DFT results

Crystal, Symmetry, Functional, Remark, Result
rhombohedral Pb3HgSTe3, R3m, PET-OMAD-S+D3(BJ) (machine-learned potential), without LO-TO splitting, maximum zone-center phonon frequency (no LO-TO splitting) 189 1/cm
orthorhombic FeCa2O3, Immm, rev-vdW-DF2+U, not the ground state, computed E_gap 2.58 eV